Compound	Space group	System	Method	Result
Cu2Sn	P4/nmm, No. 129	-	r2SCAN	imaginary part of the dielectric constant due to interband transitions at 3 eV 11; imaginary part of the dielectric constant due to interband transitions at 5 eV 6.7
Ag3CaIn3Y2	Amm2, No. 38	-	r2SCAN	ρλ along the worst axis 32.5 ×10⁻¹⁶ Ω m²
Rh5Zr3	Cmmm, No. 65	-	r2SCAN	average volume per atom 16.4 Å^3/atom
Ge4LaNi2Sr	Amm2, No. 38	-	r2SCAN	mean ε2 over 800–2500 nm (interband only, no Drude term) 24
Tl5At2Cl3	C2/m	-	r²SCAN+rVV10	minimum Tl–Cl interatomic distance 3.06 Å; minimum Tl–At interatomic distance 3.54 Å
Ga3Sc4Zn	R-3m, No. 166	-	r2SCAN	DOS at the Fermi level 0.45 per eV per atom
Si2Ti2V	P4/mbm, No. 127	-	r2SCAN	number of electrons in occupied 3d states per Ti atom 3.1; E_F-referenced center of mass of the occupied Ti 3d partial DOS -1.82 eV; number of electrons in occupied 3d states per V atom 3.9; E_F-referenced center of mass of the occupied V 3d partial DOS -1.29 eV; number of electrons in occupied 3p states per Si atom 3.1; E_F-referenced center of mass of the occupied Si 3p partial DOS -3.43 eV
HfMn2O8W	Cmmm, No. 65	-	r²SCAN+U shifted to the HSE06 gap	zero-frequency electronic refractive index 2.25; high-frequency dielectric constant ε_∞ 5.06; index of refraction at 589 nm 2.34; double refraction at long wavelengths 0.306; Δn(589 nm) 0.334; photon energy at which the direct absorption coefficient reaches 1 μm⁻¹ 2.98 eV
Pd2Pt9Sb	P4/mmm, No. 123	-	r2SCAN	shear modulus 44.8 GPa; Young's modulus E 126 GPa; ν 0.41; D_calc 18.5 g/cm³; bulk modulus (K) 234 GPa; A^U 0.53
Na2GaVF8	Cmmm	-	r²SCAN+U shifted to the HSE06 gap	index of refraction along a at a wavelength of 589 nm 1.47; refractive index for 589 nm light polarised parallel to the b-axis 1.40; refractive index n in the crystallographic c direction at λ = 589 nm 1.45
CHfLiO7P	Pmn21, No. 31	-	r2SCAN	ΔE(VB1–VB2) 0.00 eV
Ga4SnSb2Te	I-42m	-	r²SCAN+rVV10	minimum Ga–Sn interatomic distance 2.61 Å; minimum Ga–Sb interatomic distance 2.65 Å; minimum Ga–Te interatomic distance 2.74 Å
Br5KU	C2/c, No. 15	-	r²SCAN+U	average K Bader charge 0.88 e; average U Bader charge 2.26 e; average Br Bader charge -0.63 e
Co2F7Rb3	I4/mmm, No. 139	-	r²SCAN+U	site-averaged Co spin moment (incl. induced contributions) 3 μB
AuSn3Sr	Cmmm, No. 65	-	r2SCAN	imaginary part of the dielectric constant due to interband transitions at 0.5 eV 67; imaginary part of the dielectric constant due to interband transitions at 0.75 eV 53; imaginary part of the dielectric constant due to interband transitions at 1 eV 29; imaginary part of the dielectric constant due to interband transitions at 1.25 eV 22; imaginary part of the dielectric constant due to interband transitions at 1.5 eV 21; imaginary part of the dielectric constant due to interband transitions at 2 eV 20
NiO4Te	Imma, No. 74	-	r²SCAN+U	VB1–VB2 splitting in the spin channel of the VBM 0.08 eV
Y5Ir	C2/m	-	r2SCAN	minimum Y–Ir interatomic distance 2.85 Å; d_NN(Y–Y) 3.32 Å
C15H16N4O2	Cc, No. 9	-	r²SCAN+rVV10	hole effective mass along a direction 17° from [10−1] 16 m_e; hole effective mass along a direction 13° from [101] 26 m_e; effective mass of holes in the b direction 43 m_e
DyK3O6Y2	C2/m, No. 12	-	r2SCAN	minimum Dy–O interatomic distance 2.30 Å; minimum Y–O interatomic distance 2.30 Å; minimum K–O interatomic distance 2.78 Å
Ga5O8Zn	F-43m, No. 216	-	r2SCAN	shear modulus 70.8 GPa; Young's modulus E 189 GPa; ν 0.33; D_calc 6.06 g/cm³; bulk modulus (K) 189 GPa; A^U 0.24
Be13Th	Fm-3c, No. 226	-	r2SCAN	imaginary part of the dielectric constant due to interband transitions at 3 eV 20; imaginary part of the dielectric constant due to interband transitions at 5 eV 8.3
ScNi3Ga2	P6/mmm	-	r2SCAN	principal EFG component V_zz at the Sc site 0.67 ×10²¹ V/m²; η_Q(Sc) 0.00; magnitude of the Sc quadrupole coupling constant 3.56 MHz; highest Sc NQR frequency 0.763 MHz; principal EFG component V_zz at the Ni site 0.99 ×10²¹ V/m²; η_Q(Ni) 0.92
RhSiTa	Pnma, No. 62	-	r2SCAN	volume-normalised absorption cross-section of a small spherical particle in water over 400–700 nm 12 μm²/μm³; volume-normalised absorption cross-section of a small spherical particle in water over 700–1350 nm 3.0 μm²/μm³
GeLaTe3	P21/c, No. 14	-	r²SCAN+rVV10	average La Bader charge 1.76 e; average Ge Bader charge 0.32 e; average Te Bader charge -0.69 e
AlAu3CaIn	C2/c, No. 15	-	r2SCAN	principal EFG component V_zz at the Ca site 1.61 ×10²¹ V/m²; η_Q(Ca) 0.33; magnitude of the Ca quadrupole coupling constant 1.59 MHz; highest Ca NQR frequency 0.337 MHz; principal EFG component V_zz at the In site 22.2 ×10²¹ V/m²; η_Q(In) 0.12
BiS4Sc6	Cmcm, No. 63	-	HSE06	computed band gap E_g 0.00 eV
C16H14BaO8	C2/c, No. 15	-	HSE06	computed band gap E_g 4.19 eV
BaCuP	I41md, No. 109	-	r2SCAN	in-plane (ab) electron effective mass 0.19 m_e; electron effective mass along c 0.22 m_e
AgZr2(PO4)3	R-3c	-	r2SCAN	bulk modulus B_0 118 GPa
Bi2O6SrZr	R3, No. 146	-	r2SCAN	in-plane (ab) electron effective mass 1.2 m_e; electron effective mass along c 0.79 m_e
Ga5La2Pt	Cmcm, No. 63	-	r2SCAN	enthalpy of formation -0.80 eV per atom
Zr5Ru4Pd	P4/mmm	99Ru Mössbauer spectrum	r2SCAN	site-averaged isomer shift δ_IS (rel. to Ru metal) -0.01 mm/s